Calculated properties

## ScZrNi2 (Amm2)
r²SCAN results
shear modulus: 35 GPa
Young's modulus of elasticity: 96 GPa

## EuSiN2 (P21/c)
GGA-PBE results
shear modulus: 32.6 GPa
Young's modulus of elasticity: 88 GPa

## TiV2Mo3B4 (Amm2)
r²SCAN results
shear modulus: 207.9 GPa
Young's modulus of elasticity: 502 GPa

## Ag2S (Cmcm)
r²SCAN+rVV10 results
shear modulus: 10 GPa
Young's modulus of elasticity: 29 GPa

## Pd6BeTl2 (Fm-3m)
r²SCAN results
shear modulus: 43 GPa
Young's modulus of elasticity: 117 GPa

## KLuSe2 (I41/amd), spin-paired calculation
r²SCAN results
shear modulus: 21 GPa
Young's modulus of elasticity: 54 GPa

## U2ReC2 (I4/mmm), spin-paired calculation
r²SCAN results
shear modulus: 44.4 GPa
Young's modulus of elasticity: 124 GPa

## LiAlSiO4 (Imma)
r²SCAN results
shear modulus: 142.6 GPa
Young's modulus of elasticity: 348 GPa

## Ti2SiP (P21/m)
r²SCAN results
shear modulus: 60 GPa
Young's modulus of elasticity: 158 GPa

## Ti2Fe3Sb2 (R3m), no spin
r²SCAN+rVV10 results
shear modulus: 109 GPa
Young's modulus of elasticity: 274 GPa

## CeOs2 (Fd-3m)
r²SCAN results
shear modulus: 24.1 GPa
Young's modulus of elasticity: 70 GPa

## Sc2Ta3C5 (R-3m)
GGA-PBE results
shear modulus: 188.3 GPa
Young's modulus of elasticity: 451 GPa

## MnSbS (P21/c), no spin
GGA-PBE results
shear modulus: 77 GPa
Young's modulus of elasticity: 189 GPa

## Pt6Ge (P4/mmm), no spin
r²SCAN results
shear modulus: 50 GPa
Young's modulus of elasticity: 141 GPa

## LiBC2 (C2/m)
r²SCAN results
shear modulus: 102 GPa
Young's modulus of elasticity: 249 GPa

## WMoC (Pna21)
r²SCAN results
shear modulus: 167 GPa
Young's modulus of elasticity: 429 GPa

## Nb3Sb (Pm-3n)
r²SCAN results
shear modulus: 87 GPa
Young's modulus of elasticity: 225 GPa

## K2Tl8Se5 (P1)
r²SCAN+rVV10 results
shear modulus: 12 GPa
Young's modulus of elasticity: 30 GPa

## Li3BiS3 (R3c)
r²SCAN results
shear modulus: 20 GPa
Young's modulus of elasticity: 49 GPa

## Ca3Al2As4 (C2/c)
r²SCAN results
shear modulus: 34 GPa
Young's modulus of elasticity: 85 GPa

## Ba3ThSe7 (Imm2)
r²SCAN results
shear modulus: 20 GPa
Young's modulus of elasticity: 52 GPa

## SnF4 (I41/amd)
r²SCAN+rVV10 results
shear modulus: 48 GPa
Young's modulus of elasticity: 121 GPa

## DyOCl (R-3m)
r²SCAN+rVV10 results
shear modulus: 24 GPa
Young's modulus of elasticity: 60 GPa

## Cr2UO6 (P-31m)
r²SCAN+U results
shear modulus: 89 GPa
Young's modulus of elasticity: 235 GPa